Calculated properties

Crystal	Symmetry	Case	Method	Remark	Result
clean GaAs(110) surface	-	etch step *GaBr + Br2(g) → *GaBr-Br + Br (on 1 As), where Br is shared with Ga (Br2 splitting its Br-Br bond; once the site has reacted with 1 Br2), 1.35 nm² cell	r2SCAN+rVV10	-	dipole change Δμ per cell along the outward surface normal (adsorbed-product state minus starting surface) 0.06 e Å
alpha-Al2O3	-	substitutional Si impurity at the Al site paired with a substitutional Zn impurity at the Al site, charge +1, spin 1/2, about C1 symmetry, nucleus: O with 4 Al at 1.85 to 1.99 Å, 5.92 Å from the atom with the most spin	r2SCAN on HSE06 geometries	in a test radical the isotropic part was over 25% off the all-electron value	isotropic part of the ¹⁷O hyperfine tensor -5.67 MHz; axial component of the ¹⁷O hyperfine tensor, (A∥ − A_iso)/2 -5.13 MHz
α-quartz SiO2	P3221	P on Si's site next to a vacancy of Si, net spin 0 μB at charge -1 and 1 μB at charge -2	hybrid DFT (HSE06)	a lower electronic state was found; one charge is never the lowest (negative U); one vibration describes it poorly; such barriers missed their lab check, and real ones can be far lower	E_b,n (classical, CC diagram, q = -1 before capture) 0.19 eV
In-Zn-O in the amorphous phase (In:Zn at. ratio 5:1)	-	O atom (bonded to 4 In; 2.95 Å from the defect) at interstitial H (charge -1; as a hydroxyl; nearest metals Zn at 2.5 Å, In at 2.6 Å, In at 2.6 Å, In at 2.7 Å and In at 3.1 Å)	LAK on r2SCAN geometries	such values missed their lab check; a learned potential made the glass; it may ionize in a larger cell; metals trap two of the electrons, and in HSE06 such forms are almost never as stable as charge +1; includes a lasting rearrangement of the glass	C_Q(¹⁷O) 2.91 MHz
C substituting for O, with H added, near the a-SiO2/a-InGaZnO4 interface	-	6.7 Å into the amorphous InGaZnO4 from interface 2	DFT (r2SCAN)	one site in one model; includes a wider rearrangement of the stack; an unsure charge correction; its depth differs with its charge; the passivant doesn't stay bonded at the defect; a nearby site is lower; a lower state of another sort isn't counted; not checked against measurements	energy change on passivation, atoms exchanged with H2 molecules, Fermi level at midgap of amorphous InGaZnO4 (negative if exothermic) -1.25 eV
HF-assisted oxidation by H2O2 in water of the Ge-Si bond in a GeH2(OH)-SiH3 cluster representing SiGe	-	3 further explicit waters, etchant at 1 mol/L, its parts already together, multistep oxidation	B3LYP-D4/C-PCM	this method missed its lab check; ωB97M-V's barriers for Ge and SiGe are far above those from measured etch rates	increase in Gibbs energy at 25 °C across the pair of points setting the barrier in ωB97M-V 69.1 kJ/mol
Ge3≡Ge• dangling bond near the SiO2/Ge(001) interface	-	1.1 Å into the Ge from interface 2, total charge +1, reaction: Ge-H → bare Ge + H in a nearby bond	DFT (r2SCAN)	one path at one site in one model; a carrier stays in the bands, so the reacting atoms have another charge; not checked against measurements	E_a (forward) 1.89 eV
monoclinic ZrO2	-	substitutional Ni impurity at the Zr site, charge +1, spin 1/2, about C1 symmetry, nucleus: Zr with 7 O at 2.03 to 2.47 Å, 2.47 Å from the atom with the most spin	PBEsol on HSE06 geometries	not checked against measurements; a lower, rearranged state exists	⁹¹Zr quadrupole coupling constant C_Q -46.9 MHz